Computed values

According to RPBE on r²SCAN geometries, the recoil ejection of Br from the surface of initially bare Al(111), then modified (added Br: 4.8 per nm²) (kick along the outward normal to the Br atom, which has 1 Br-Al bond to the surface and is outermost, 0.83 nm² cell at 0 K) (remark: the same calculation in r2SCAN missed its lab check on differences between elements' cohesive energies) has an energy to remove a neutral Br atom to infinity without relaxation of 3.51 eV.

At the RPBE on r²SCAN geometries level, the recoil ejection of Mo from the surface of bare Mo(100) (kick 25° from the outward normal at a random open azimuth to the Mo atom, which has 9 Mo-Mo bonds to the surface and is outermost, 0.79 nm² cell at 0 K) (remark: the same calculation in r2SCAN missed its lab check on differences between elements' cohesive energies) shows an energy to remove a neutral Mo atom to infinity without relaxation of 6.24 eV.

According to r²SCAN+rVV10 on r²SCAN geometries, the recoil ejection of H from the surface of fluorinated monoclinic HfO2(001), with 7.6 bridging F per nm², then modified (added HF: 0.9 per nm²) (kick along the outward normal to the H atom, which has 1 H-O bond to the surface and lies 0.04 Å below the highest atom, 1.06 nm² cell at 0 K) (remark: not checked against measurements) has an energy to remove a neutral H atom to infinity without relaxation of 5.44 eV.

According to RPBE on r²SCAN geometries, the recoil ejection of Si(OH) from the surface of α-quartz SiO2(10-10) with 7.6 vicinal silanols per nm² (whole Si(OH) group kicked along the outward surface normal, 3 Si–O bonds to the surface, group's Si atom 1.35 Å below the topmost atom, 1.31 nm² cell, 0 K) (remark: not checked against measurements) has an unrelaxed removal energy of neutral Si(OH) (all atoms fixed) of 14.86 eV.

According to HSE06 on r²SCAN geometries, the recoil ejection of Al from the surface of clean AlN(10$\bar{1}$0) (Al atom 0.76 Å below the topmost atom, with 4 Al-N bonds to the surface, recoil along the outward surface normal, 0.93 nm² cell, 0 K) (remark: not checked against measurements) has an energy to remove a neutral Al atom to infinity without relaxation of 13.95 eV.

At the RPBE on r²SCAN geometries level, the recoil ejection of I from the surface of I-modified H-Si(111) (originally one H on each top Si, 7.8 I/nm² in place of H) (1.15 nm² slab at 0 K, outermost I launched along the outward normal, 1 bond to substrate Si) (remark: the same calculation in r2SCAN missed its lab check on differences between elements' cohesive energies) shows an energy to remove a neutral I atom to infinity without relaxation of 1.81 eV.

At the RPBE on r²SCAN geometries level, the recoil ejection of F from the surface of clean Ge(100)-p(2×2) buckled-dimer surface after addition of 0.8 HF per nm² (1.28 nm² slab at 0 K, outermost F launched along the outward normal, 1 bond to substrate Ge) (remark: the same calculation in r2SCAN missed its lab check on differences between elements' cohesive energies) shows an energy to remove a neutral F atom to infinity without relaxation of 4.69 eV.

At the RPBE on r²SCAN geometries level, the recoil ejection of F from the surface of monolayer MoS$_2$ decorated with F at 2.9 per nm² (1.40 nm² slab at 0 K, outermost F launched along the outward normal, 1 bond to substrate Mo) (remark: not checked against measurements) shows an energy to remove a neutral F atom to infinity without relaxation of 4.75 eV.

At the r²SCAN+rVV10 on r²SCAN geometries level, the recoil ejection of Cl from the surface of amorphous InGaZnO$_4$ loaded with 6.0 nm⁻² HCl, starting from the bare surface (PKA: Cl with 1 Cl–Zn bond to the surface, depth from topmost atom: 0.59 Å, direction: outward normal, cell: 1.16 nm², temperature: 0 K) (remark: not checked against measurements; a learned potential made the glass) shows an energy to remove a neutral Cl atom to infinity without relaxation of 4.84 eV.